First-principles data

crystal & space group & case & theory & remark & result \\
\hline
InGaAs$_2$ & - & Ga PKA, CuAu-ordered zinc blende, PKA bonded to 4 As, 144-atom supercell, 0 K, recoil along [0.33 -1 -0.5], 25° from the nearest bond direction, impact parameter 1.0 Å to the As atom 2.3 Å ahead & r2SCAN molecular dynamics & not checked against measurements & total formation energy of the relaxed defects left by a recoil of 11.9 eV 3.52 eV; total formation energy of the relaxed defects left by a recoil of 22.6 eV 4.50 eV; total formation energy of the relaxed defects left by a recoil of 24.8 eV 5.75 eV \\
In-P bond breaking by HF(aq) in InP modeled as an In(OH)$_2$(H$_2$O)-PH$_2$ cluster & - & no further explicit waters, etchant at 1 mol/L, a path on which the metal first binds the new group & ωB97M-V/SMD//B3LYP-D4 & this method missed its lab check; the metal has fewer neighbors than in many solids, so may react far more easily than its film; the metal may hold too few waters; ωB97M-V's barriers on metals are below measured ones & gas-phase electronic term ΔE‡_gas of the Gibbs energy of activation at 25 °C 106.7 kJ mol⁻¹; continuum solvation term of the activation Gibbs energy ΔG‡ at 25 °C 7.2 kJ mol⁻¹; ZPE contribution to ΔG‡ at 25 °C -10.1 kJ mol⁻¹; thermal enthalpy correction to ΔG‡ (excluding ZPE) at 25 °C -6.3 kJ mol⁻¹; ΔG‡ − ΔH‡ at 25 °C (entropic term, −TΔS‡) 12.8 kJ mol⁻¹ \\
TiN (titanium nitride) & Fm-3m & Sb$_{\mathrm{N}}$ & r²SCAN & - & net Bader charge of antimony -0.89 e; atomic magnetic moment of antimony 0 μ_B; defect relaxation volume 22.3 Å3; closest Sb-Ti contact 2.41 Å; closest Sb-N contact 3.03 Å \\
AlP (F-43m) with Si on 6.25% of the Al sites (1.5×10²¹ cm⁻³) & - & periodic array of neutral dopants, at the undoped r2SCAN lattice, no spin-orbit coupling & HSE06 on r2SCAN geometries & not checked against measurements & E$_F$ − E$_C$ (rigid-band approximation, undoped host at the same electron concentration) 0.534 eV; N(E$_F$) of the undoped host with rigid bands filled to the same electron concentration 5.2e+21 per eV per cm³ \\
MgF$_2$ surface with (110) orientation & - & ligand transfer F* + SOCl2 → Cl* + SOFCl, which hands Cl to a top Mg atom (originally bonded to 5 F), surface unit cell of 1.58 nm² & r2SCAN+rVV10 & - & ZPE correction to E$_a$ (from the adsorbed state) -0.03 eV; zero-point energy correction to the transition-state energy, relative to the separated reactants 0.01 eV; zero-point energy contribution to the adsorption energy prior to reaction 0.03 eV \\
cubic zinc-blende AlN with 25% of the cations substituted by Mg and 25% by Zr & - & fully relaxed Al$_{24}$Mg$_{12}$Zr$_{12}$N$_{48}$ supercell, one special quasi-random structure & r²SCAN & not checked against measurements & energy relative to the wurtzite-type (B4) structure 34.1 meV per formula unit \\
diamond cubic Si & Fd-3m & Pt on Si's site next to Se on Si's site, charge 0, spin 1, about C3v symmetry, nucleus: Si with 1 Pt at 2.32 Å and 3 Si at 2.34 to 2.36 Å, 2.32 Å from the atom with the most spin, mean of 3 alike & r2SCAN on HSE06 geometries & the ground state is unsure; sensitive to the k-mesh; rough, as it's sensitive to the k-mesh; the isotropic part lacks core polarization & ²⁹Si isotropic hf coupling (A$_{xx}$ + A$_{yy}$ + A$_{zz}$)/3 -53.8 MHz; b(²⁹Si) (A∥ = a + 2b) -9.62 MHz \\
wurtzite GaN & P63mc & Cd on Ga's site next to Ge on Ga's site, charge +1, spin 1/2, about C1 symmetry, nucleus: N with 3 Ga at 1.90 to 1.93 Å and 1 Cd at 2.13 Å, 3.54 Å from the atom with the most spin & DD-PBE0 on HSE06 geometries & - & isotropic part of the nitrogen-14 hyperfine tensor 1.99 MHz; nitrogen-14 anisotropic hyperfine parameter (A∥ − a)/2 3.90 MHz; e²Qq/h (¹⁴N) 0.64 MHz; net spin within the atom's Voronoi cell 0.074 electrons \\
monoclinic zirconium dioxide & - & La$_{\mathrm{Zr}}$-Ta$_{\mathrm{Zr}}$ associate, charge 0, atom: O with 1 Ta at 1.96 Å and 2 Zr at 2.16 to 2.21 Å, 2.0 Å from the defect & HSE06 ΔSCF on r2SCAN geometries & such values missed their lab check & O 1s core-level shift relative to the same site in the perfect crystal 0.42 eV; O 1s core-level shift with respect to the site-averaged pristine bulk value 0.17 eV \\
V_O near the interfaces of a HfO$_2$/SiO$_2$ bilayer on Si(110) & - & site bound to 2 Si in amorphous SiO$_2$, 1.9 Å from interface 1, where SiO$_2$ meets the upper (110) face of silicon & HISS & one site in one model; the defect moves or rebonds away from this site; not converged with the cell's size; the same calculation in HSE06 missed its lab check & (+2/0) charge transition level above the Si VBM 0.02 eV \\
MgZnSe$_2$ & P-4m2 & Ti$_{\mathrm{i}}$, alloy with an ordered atomic arrangement & HSE06 & a lower state may be missing; this method missed its lab check on levels & luminescence band width at 300 K for capture of a hole by the defect with charge +1 0.32 eV \\
gaseous BF2(OH2) & - & name: aquadifluoroboron & G0W0@ωB97X-D3(BJ)//ωB97X-D3(BJ) & not checked against measurements & ionization energy of occupied level 7, counted from the highest, degenerate levels grouped 15.9 eV; ionization energy of occupied level 8, counted from the highest, degenerate levels grouped 16.3 eV; ionization energy of occupied level 9, counted from the highest, degenerate levels grouped 16.9 eV; ionization energy of occupied level 10, counted from the highest, degenerate levels grouped 17.8 eV; ionization energy of occupied level 11, counted from the highest, degenerate levels grouped 18.0 eV; ionization energy of occupied level 12, counted from the highest, degenerate levels grouped 19.6 eV \\
amorphous In-Ga-Zn oxide (In:Ga:Zn = 2:3:1) & - & O atom (bonded to 1 In and 2 Ga; 3.59 Å from the defect) at interstitial H (charge +1; as a hydroxyl; nearest metals Ga at 2.5 Å, In at 2.6 Å, In at 2.8 Å, In at 2.8 Å and In at 3.1 Å) & r²SCAN & not checked against measurements; a learned potential made the glass; without the cell's charged background, about 0.2 eV higher per unit of positive charge; with the core hole its sign may differ & initial-state chemical shift of the O 1s binding energy from its mean in the defect-free film -0.05 eV; ΔE$_B$(O 1s, initial state) with respect to the same site in the defect-free cell -0.12 eV \\
interstitial Au solute atom in hydrogen-containing amorphous silicon nitride (SiN:H, 20% H) & - & q = +3, E$_F$ = E$_g$/2 above the VBM, average of the lowest-energy sites of all cells & r²SCAN & not checked against measurements; the glass is a bond-switching model; the guest binds to a flaw of the glass in some cells & heat of solution relative to bulk Au 6.05 eV; formation energy with μ_Au set to the energy of an isolated Au atom 2.62 eV \\
Ti$_{36}$Si$_{54}$N$_{10}$ with an amorphous structure & - & quenched from the melt & PBEsol & a learned potential made the glass & DOS at E$_F$ 0.51 states/(eV atom) \\
amorphous In-Ga-Zn oxide (In:Ga:Zn = 1:2:1) & - & Zn atom (with a share of the trapped electrons; neighbours O at 1.94, 2.09 and 2.33 Å; nearest metal Ga at 2.49 Å; 1.63 Å from the defect) at an O vacancy (charge 0; the missing O was bonded to 2 Ga and 1 Zn; nearest metals Zn at 1.6 Å, Ga at 1.7 Å, Ga at 2.3 Å, Ga at 2.8 Å and Zn at 3.7 Å) & HSE06 on r2SCAN geometries & such values missed their lab check; a learned potential made the glass; the sign means little, as η is near 1 & C_Q(⁶⁷Zn) -29.7 MHz; electric field gradient asymmetry parameter 0.89 \\